Computed values

Within RPBE, the (10-11) face of Ir3Se8 (#148) is found to have an adsorption energy of S by RPBE of 0.10 eV.